Simulation summary

* amorphous SiO2 bearing 4.1 silicon-bound CH3 groups per square nanometer, C atom (in C5H8O2; bonded to O and 3 C; C-O 1.40 Å, C-C 1.50 to 1.52 Å) of reacted acetylacetone (enol) (turned into C6H11O2 (with CH3 from the slab, on Si)), adsorbed at an areal density of 0.69/nm²: r²SCAN ΔSCF on r²SCAN+rVV10 geometries (remark: its lab check passed, but had no case like this; one small patch, and a learned potential made the glass; other products may be lower) C 1s binding energy (referenced to the vacuum level of the adsorbate-free surface, calibrated to one measured line) 291.05 eV
* uptake of one NH3 molecule by [Ti(OH)4(H2O)2](aq) to produce [Ti(NH3)(OH)4](aq) with loss of 2 H2O: DLPNO-CCSD(T)/CBS//B3LYP-D4 plus ωB97M-V/SMD solvation with no outer waters (remark: not checked against measurements, and ωB97M-V/SMD's mean absolute error on binding constants is 8.1 log units) common logarithm of the reaction equilibrium constant at 25 °C 5.9
* a Ge dangling bond (backed by two Si and one Ge) near the interface of SiO2 on relaxed Si0.75Ge0.25(001), 0.9 Å into the Si0.75Ge0.25 from interface 1, total charge +1, reaction: Ge-H + H on an anion → bare Ge + H2: HISS (remark: one path at one site in one model; the reactants have a lower arrangement; the same calculation in HSE06 missed its lab check) energy barrier from the initial state to the transition state 0.40 eV, reaction energy -0.07 eV
* TaN(001)/a-HfO2/TaN(001) (+4.8 O/nm²), N atom (bonded to 5 Ta at 2.11 to 2.33 Å; in the electrode's outer plane) in a stack: PBEsol ΔSCF on r²SCAN geometries (remark: atoms' shifts narrowly missed their lab check; one small model of the interface; the stack has a lower, rebuilt form) N 1s XPS peak position in binding energy (E_F = 0, calibrated to one measured peak) 398.18 eV, N 1s chemical shift from the mean binding energy in the electrode interior -0.12 eV, initial-state (IS) term of the N 1s core-level shift (CLS) with the mean line inside the electrode set to zero -0.08 eV, total minus initial-state N 1s core-level shift, both referenced to the mean line inside the electrode -0.04 eV
* amorphous In-Zn oxide (In:Zn = 1:5), Zn atom (bonded to 3 O; to 4 O without the defect; 2.58 Å from the defect) at an O vacancy (charge 0; the missing O was bonded to 1 In and 3 Zn; nearest metals Zn at 1.6 Å, Zn at 1.7 Å, In at 2.2 Å, Zn at 2.6 Å and Zn at 3.1 Å): LAK on r²SCAN geometries (remark: such values missed their lab check; a learned potential made the glass) C_Q(⁶⁷Zn) 41.4 MHz
* NiCl2 (10-14) surface, reaction Ni(CO)* + 2 Cl* → Ni vacancy + NiCl2(CO)(g) at a top Ni atom (originally bonded to 5 Cl), in-plane supercell area: 1.44 nm2: ωB97M-V//r²SCAN+rVV10 (remark: not checked against measurements; another spin state is close in energy) desorption energy (E_des) of the etch product 3.51 eV
* gas-phase dissociation Rh(Me-amd)(cod) → Rh(cod) + Me-amd, Me-amd: N,N'-dimethylacetamidinato, cod: 1,5-cyclooctadiene: PBE0-D3(BJ)//ωB97X-D3(BJ) (remark: not checked against measurements) bond dissociation energy D_0 3.73 eV
* wurtzite gallium nitride, Cu substituting for Ga, 1×10²⁰ defects per cm³ in the -1 charge state, 1 unpaired spin each, without phonon-carrier scattering, isotropic average: HSE06 (partly with r²SCAN force constants) + T-matrix and Boltzmann transport (remark: the same calculation in r2SCAN missed its lab check on dopants that give free carriers; the defect's scattering is probably a little low; leaves out scattering by the defect's spin or reorientation) k_L (T = 300 K, boundary scattering length 20 nm) 16.5 W/(m K), k_L (T = 300 K, boundary scattering length 100 nm) 33.9 W/(m K), k_L (T = 300 K, boundary scattering length 1000 nm) 52.2 W/(m K)